| Crystal | Space group | Functional | Result |
|---|---|---|---|
| orthorhombic intermetallic V2Cr2Mn | Cmcm, orthorhombic | r²SCAN | mean net atomic charge of V from Bader analysis 0.51 e; mean net atomic charge of Cr from Bader analysis -0.22 e; mean net atomic charge of Mn from Bader analysis -0.58 e |
| NbCo7 | Fm-3m | r²SCAN | mean net atomic charge of Nb from Bader analysis 1.10 e; mean net atomic charge of Co from Bader analysis -0.16 e |
| trigonal Ba3(SH)4S | P-3m1, trigonal | r²SCAN+rVV10 | mean net atomic charge of Ba from Bader analysis 1.52 e; mean net atomic charge of H from Bader analysis -0.03 e; mean net atomic charge of S from Bader analysis -0.89 e |
| trigonal intermetallic Ti2Fe4Al3 | P-3m1, trigonal | r²SCAN | mean net atomic charge of Ti from Bader analysis 1.29 e; mean net atomic charge of Fe from Bader analysis -1.62 e; mean net atomic charge of Al from Bader analysis 1.30 e |
| C4H16I4N2O2Sn | P21/c | r²SCAN+rVV10 | mean net atomic charge of N from Bader analysis -1.12 e; mean net atomic charge of H from Bader analysis 0.28 e; mean net atomic charge of Sn from Bader analysis 0.97 e; mean net atomic charge of C from Bader analysis 0.39 e; mean net atomic charge of O from Bader analysis -1.17 e; mean net atomic charge of I from Bader analysis -0.61 e |
| orthorhombic intermetallic Ti2Fe | Cmcm, orthorhombic | r²SCAN | mean net atomic charge of Ti from Bader analysis 0.81 e; mean net atomic charge of Fe from Bader analysis -1.61 e |
| triclinic Ti5V(PO4)6 | P1, triclinic | r²SCAN+U | mean net atomic charge of Ti from Bader analysis 2.15 e; mean net atomic charge of V from Bader analysis 2.07 e; mean net atomic charge of P from Bader analysis 3.90 e; mean net atomic charge of O from Bader analysis -1.51 e |
| orthorhombic gallium niobium fluoride (GaNb2F11) | Ibam, orthorhombic | r²SCAN | mean net atomic charge of Ga from Bader analysis 1.01 e; mean net atomic charge of Nb from Bader analysis 3.14 e; mean net atomic charge of F from Bader analysis -0.66 e |
| monoclinic lead mercury tin bromide (Pb2HgSnBr8) | P2/m, monoclinic | r²SCAN+rVV10 | mean net atomic charge of Pb from Bader analysis 1.21 e; mean net atomic charge of Hg from Bader analysis 0.81 e; mean net atomic charge of Sn from Bader analysis 1.22 e; mean net atomic charge of Br from Bader analysis -0.56 e |
| triclinic C13H12FNO4 | P-1, triclinic | r²SCAN+rVV10 | mean net atomic charge of C from Bader analysis 0.42 e; mean net atomic charge of H from Bader analysis 0.11 e; mean net atomic charge of O from Bader analysis -1.19 e; mean net atomic charge of N from Bader analysis -1.35 e; mean net atomic charge of F from Bader analysis -0.70 e |
| monoclinic rubidium aluminum antimonide (Rb6AlSb3) | P21/m, monoclinic | r²SCAN+rVV10 | mean net atomic charge of Rb from Bader analysis 0.71 e; mean net atomic charge of Al from Bader analysis 1.45 e; mean net atomic charge of Sb from Bader analysis -1.90 e |
| half-Heusler TiRhSb | - | r²SCAN | mean net atomic charge of Ti from Bader analysis 1.47 e; mean net atomic charge of Rh from Bader analysis -1.32 e; mean net atomic charge of Sb from Bader analysis -0.15 e |